Q: What does DD-PBE0 give for Cl interstitial in amorphous Ga2O3 (at a site where it rests at charge -1 as a chloride ion, with Cl bonded to Ga at 2.63 Å, Fermi level at the conduction band minimum, against ½Cl2) (remark: a learned potential made the glass; not checked against measurements; one site in one model)?
A: The energy of formation for charge state -1 is -1.29 eV.

Task: estimate the optB88-vdW//rev-vdW-DF2 result for SiH2Cl adsorbed on Ni-terminated δ-Ni2Si(100) (axes b < a < c) precovered with 22.9 Ni per nm² (lateral cell area: 1.05 nm²) (remark: the same calculation in rev-vdW-DF2 missed its lab check on clean surfaces).
Answer: formation energy relative to SiH4(g), HCl(g) and H2(g) -3.09 eV and shift in adsorption energy vs. the clean surface (positive if weaker) -0.58 eV

Task: estimate the RPBE//rev-vdW-DF2 result for CH3O on Ir(111) with 1.9 preadsorbed MeCp ligands per nm² (lateral cell area: 1.61 nm²) (remark: the same calculation in rev-vdW-DF2 missed its lab check on clean surfaces).
Answer: formation energy relative to CH4(g), H2O(g) and H2(g) 2.17 eV

Task: estimate the DFT-HSE06 result for substitutional N on an O site near the amorphous Al2O3/amorphous InGaZn4O7 interface (1.0 Å into the amorphous InGaZn4O7 from interface 1, at a site bonded to 1 Al + 2 Ga + 1 Zn, Fermi level at the VBM of amorphous InGaZn4O7, against N2 molecules and O2 molecules) (remark: one site in one model; includes a wider rearrangement of the stack; not checked against measurements).
Answer: formation energy for a defect charge of +3 0.69 eV, formation energy for a defect charge of +2 1.63 eV and formation energy for a defect charge of +1 3.17 eV

Q: What does r2SCAN+rVV10//rev-vdW-DF2 give for Ru(chd) adsorbed on Ru/Si-terminated CsCl-type RuSi(110) precovered with 14.4 Si per nm² (0.97 nm² cell, chd: 1,3-cyclohexadiene) (remark: the same calculation in rev-vdW-DF2 missed its lab check on clean surfaces; the surface itself rearranges)?
A: The formation energy with Ru(s), CH4(g) and H2(g) as reference states is 5.29 eV and the shift in adsorption energy vs. the clean surface (positive if weaker) is -1.14 eV.

Q: What does DFT-r2SCAN give for interstitial F in amorphous In-Zn oxide (In:Zn = 5:1) (at a site where it rests at charge -1 as a fluoride ion, with F bonded to In at 2.16 Å, In at 2.24 Å, In at 2.27 Å, Fermi level at the conduction band minimum, against ½F2) (remark: a learned potential made the glass; not checked against measurements; one site in one model; includes a lasting rearrangement of the glass)?
A: The energy of formation for charge state -1 is -2.75 eV.

Q: What does DFT-HSE06 give for an N vacancy near the interface of HfO2 on GaN(0001) (1.5 Å into the GaN from interface 1, the Ga face, (0001), of GaN against HfO2, at a site bonded to 4 Ga, Fermi level at the VBM of GaN, against N2 molecules) (remark: one site in one model; the defect moves or rebonds away from this site; includes a wider rearrangement of the stack; not converged with the cell's size; not checked against measurements)?
A: The formation energy for a defect charge of +3 is -4.17 eV.

Task: estimate the DFT-HSE06 result for interstitial O near the interface of Si4O5N2 on Si(001) (0.1 Å into the amorphous Si4O5N2 from interface 1, bonded to 2 Si at charge 0, bonded to 2 Si at charge -2, Fermi level at the VBM of Si, against O2 molecules) (remark: one site in one model; its rebonding leaves an atom further out short of a bond; not checked against measurements).
Answer: formation energy for a defect charge of -1 0.07 eV and formation energy for a defect charge of -2 0.75 eV

Q: What does rev-vdW-DF2 give for CH2CH2I on Rh(111) with 6.0 preadsorbed Cl atoms per nm² (lateral cell area: 1.01 nm²) (remark: this method missed its lab check on clean surfaces)?
A: The formation energy relative to CH4(g), HI(g) and H2(g) is 1.15 eV.

Task: estimate the rev-vdW-DF2 result for Cu(CF3C(O)CC(CF3)O)(hfac) adsorbed on Al/Cu-terminated θ-CuAl2(101) (hfac: hexafluoroacetylacetonate) (remark: this method missed its lab check; the surface itself rearranges).
Answer: ΔE_form, energy zero set by solid Cu and H2O, CH4, HF and H2 gases 17.53 eV

Q: What does DFT-HSE06 give for N on O's site in amorphous Ga-Zn oxide (Ga:Zn = 1:2) (at an O site originally bonded to Ga at 1.85 Å, Zn at 2.01 Å, Zn at 2.01 Å, Zn at 2.10 Å, Fermi level at the conduction band minimum, against ½N2 and ½O2) (remark: a learned potential made the glass; not checked against measurements, and a related check on crystals missed; one site in one model; may include the glass's own relaxation)?
A: The energy of formation for charge state +1 is 6.34 eV and the energy of formation for charge state -1 is 3.14 eV.

Task: estimate the DFT-HSE06 result for the C interstitial near the SiO2/4H-SiC(11-20) interface (4.6 Å into the amorphous SiO2 from interface 2, bonded to 1 O + 1 Si at charge +2, bonded to 1 O + 2 Si at charge -2, Fermi level at the VBM of 4H-SiC, against graphite) (remark: one site in one model; includes a wider rearrangement of the stack; its rebonding leaves an atom further out short of a bond; not converged with the cell's size; not checked against measurements).
Answer: formation energy for a defect charge of +2 2.64 eV

Q: What does DFT-r2SCAN give for a single H₂O (molecular or dissociated into 2 OH) in a-GaZnO (Ga:Zn = 1:1) (at a site beside a void where it rests at charge 0 as two hydroxyls, with O bonded to Ga at 1.92 Å, Zn at 2.12 Å, and O bonded to Zn at 2.07 Å, Zn at 2.13 Å, Zn at 2.20 Å, Fermi level at the conduction band minimum, against water vapour) (remark: a learned potential made the glass; not checked against measurements, and a related check on crystals missed; without dispersion; one site in one model; includes a lasting rearrangement of the glass)?
A: The energy of formation for charge state 0 is -1.53 eV.

Task: estimate the rev-vdW-DF2 result for Co/Si-terminated CoSi2(110) with adsorbed CHNC (remark: this method missed its lab check).
Answer: formation energy relative to CH4(g), NH3(g) and H2(g) 3.54 eV

Q: What does DFT-r2SCAN give for interstitial nitrogen near the interface of SiO2 on Si3N4 (1.3 Å into the amorphous Si3N4 from interface 1, bonded to 1 N + 1 Si at charge +1, bonded to 1 N + 2 Si at charge -1, Fermi level at the VBM of amorphous Si3N4, against N2 molecules) (remark: one site in one model; not checked against measurements)?
A: The formation energy for a defect charge of +1 is 2.36 eV, the formation energy for a defect charge of 0 is 2.41 eV and the formation energy for a defect charge of -1 is 4.44 eV.

Q: What does r2SCAN+rVV10//rev-vdW-DF2 give for Ru(CH3NC(CH3)NCH2)(Me-amd) adsorbed on Al/Ru-terminated RuAl(110) (Me-amd: N,N'-dimethylacetamidinate) (remark: the same calculation in rev-vdW-DF2 missed its lab check; the slab's lower magnetic state isn't used)?
A: The E_f (vs. Ru(s), CH4(g), NH3(g), H2(g)) is 7.68 eV.

Task: estimate the r2SCAN+rVV10//rev-vdW-DF2 result for atomically adsorbed hydrogen on Cl-covered NbSi2(10-12) (Si-terminated, initial Cl coverage 3.9 per nm²) (lateral cell area: 1.53 nm²) (remark: the same calculation in rev-vdW-DF2 missed its lab check on clean surfaces).
Answer: formation energy E_f with respect to gaseous H2 -0.26 eV and shift in adsorption energy vs. the clean surface (positive if weaker) 0.29 eV

Q: What does HISS give for a near-interface Ga vacancy, SiO2 on the polar faces of GaN (3.9 Å into the GaN from interface 2, the N face, (000-1), of GaN against SiO2, at a site bonded to 4 N, Fermi level at the VBM of GaN, against α-Ga) (remark: one site in one model; the defect moves or rebonds away from this site; not converged with the cell's size; a hybrid's energy for a metal is a doubtful reference; not checked against measurements)?
A: The formation energy for a defect charge of +2 is 5.34 eV.

Q: What does DFT-HSE06 give for F_i in a melt-quenched a-InGaZnO4 model, dT/dt = -3 K/ps during the quench (site hosting it as a fluoride ion at q = -1, F bound to Ga, Zn and In at 2.00, 2.13 and 2.30 Å respectively, Fermi energy at the conduction band edge, ½F2 reference) (remark: a learned potential made the glass; not checked against measurements; one site in one model; includes a lasting rearrangement of the glass)?
A: The energy of formation for charge state -1 is -3.36 eV.

Q: What does HISS give for interstitial O in amorphous In-Ga oxide (In:Ga = 1:5) (at a site where it rests at charge 0 as a peroxide ion, with O bonded to Ga at 2.00 Å, Ga at 2.09 Å, and O bonded to Ga at 1.87 Å, Ga at 1.99 Å, Fermi level at the conduction band minimum, against ½O2) (remark: a learned potential made the glass; not checked against measurements, and a related check on crystals missed; a single hole may be bound too weakly; one site in one model)?
A: The energy of formation for charge state -1 is 0.04 eV.

Task: estimate the DFT-r2SCAN result for a silicon vacancy close to the Si(001)/Al2O3 interface (1.8 Å into the Si from interface 2, the lower (001) face of Si against Al2O3, at a site bonded to 4 Si, Fermi level at the VBM of Si, against Si) (remark: one site in one model; a nearby site is lower; a lower state of another sort isn't counted; includes a wider rearrangement of the stack; the carrier is trapped on other atoms nearby; not checked against measurements).
Answer: formation energy for a defect charge of -1 2.58 eV and formation energy for a defect charge of -2 3.46 eV

Q: What does DFT-HSE06 give for O-site vacancy in amorphous quaternary In–Ga–Mg–O, In:Ga:Mg = 1:1:1 (mean over 4 sites with 1 In + 2 Ga + 1 Mg around the O site, Fermi level at the conduction band minimum, against ½O2) (remark: a learned potential made the glass; not checked against measurements)?
A: The energy of formation for charge state +2 is 4.42 eV.

Task: estimate the RPBE//rev-vdW-DF2 result for [CH3][N]1[SiH2]2[N]([CH3])[C]12[CH3] adsorbed on Ni/Si-terminated NiSi(010) (axes b < a < c) (remark: the same calculation in rev-vdW-DF2 missed its lab check; a bond is so stretched that an adsorbate may be little more than its pieces; some starts fell apart, so it may be short-lived).
Answer: formation energy relative to CH4(g), NH3(g), SiH4(g) and H2(g) 4.89 eV

Q: What does optB88-vdW//rev-vdW-DF2 give for CF adsorbed on Ru(0001) precovered with 3.9 O per nm² (1.02 nm² cell) (remark: the same calculation in rev-vdW-DF2 missed its lab check on clean surfaces)?
A: The formation energy relative to CH4(g), HF(g) and H2(g) is 1.67 eV and the shift in adsorption energy vs. the clean surface (positive if weaker) is 0.61 eV.

Task: estimate the rev-vdW-DF2 result for Hf(CH3O)(MeCp)2 adsorbed on Hf/N-terminated HfN(100) (remark: this method missed its lab check).
Answer: E_f (vs. Hf(s), CH4(g), H2O(g), H2(g)) 8.88 eV

Q: What does r2SCAN+rVV10//rev-vdW-DF2 give for CH2 adsorbed on Si-terminated MnP-type RhSi(011) (axes b < a < c) precovered with 12.6 Si per nm² (1.58 nm² cell) (remark: the same calculation in rev-vdW-DF2 missed its lab check on clean surfaces; the search may have missed a lower arrangement of the layer)?
A: The formation energy relative to CH4(g) and H2(g) is 0.10 eV and the shift in adsorption energy vs. the clean surface (positive if weaker) is -0.85 eV.

Q: What does DFT-HSE06 give for H interstitial near the HfO2–Ge(001) interface (5.3 Å into the Ge from interface 2, the lower (001) face of Ge against HfO2, bonded to 2 Ge at charge +1, bonded to 1 Ge at charge -1, Fermi level at the VBM of Ge, against H2 molecules) (remark: one site in one model; not checked against measurements)?
A: The formation energy for a defect charge of 0 is 1.69 eV and the formation energy for a defect charge of -1 is 1.91 eV.

Q: What does DFT-r2SCAN give for an O vacancy holding one H in amorphous In-Sc oxide (In:Sc = 5:1) (mean over sites, Fermi level at the conduction band minimum, against ½O2 and ½H2) (remark: a learned potential made the glass; not checked against measurements)?
A: The energy of formation for charge state +1 is 3.25 eV.

Q: What does HISS give for interstitial H near the interface of HfO2 on Si(001) (0.1 Å into the amorphous HfO2 from interface 2, the lower (001) face of Si against HfO2, bonded to 1 O at charge +1, bonded to 1 H at charge -1, Fermi level at the VBM of Si, against H2 molecules) (remark: one site in one model; the defect moves or rebonds away from this site; its depth differs with its charge; not checked against measurements)?
A: The formation energy for a defect charge of -1 is 1.60 eV.

Task: estimate the DFT-r2SCAN result for F_i defect in amorphous In-Zn oxide, cation ratio In:Zn = 1:3 (site where it relaxes to a fluoride ion in charge state -1, F coordinated to two Zn atoms at 2.03 and 2.05 Å, E_F at the CBM, relative to ½F2) (remark: a learned potential made the glass; not checked against measurements; one site in one model).
Answer: energy of formation for charge state -1 -2.80 eV

Q: What does rev-vdW-DF2 give for H atom on the mixed Al/Ir-terminated IrAl(110) surface bearing 2.9 CH2CHCH2/nm² (lateral cell area: 1.02 nm²) (remark: this method missed its lab check on clean surfaces)?
A: The formation energy E_f with respect to gaseous H2 is -0.67 eV and the shift in adsorption energy vs. the clean surface (positive if weaker) is -0.05 eV.

Q: What does HISS give for interstitial Fe near the interface of SiO2 on Si(001) (model 2) (1.5 Å into the Si from interface 1, bonded to 4 O at charge +2, bonded to 6 Si at charge -2, Fermi level at the VBM of Si, against bcc Fe) (remark: one site in one model; includes a wider rearrangement of the stack; its rebonding leaves an atom further out short of a bond; the defect moves or rebonds away from this site; a hybrid's energy for a metal is a doubtful reference; not checked against measurements)?
A: The formation energy for a defect charge of -2 is 6.80 eV.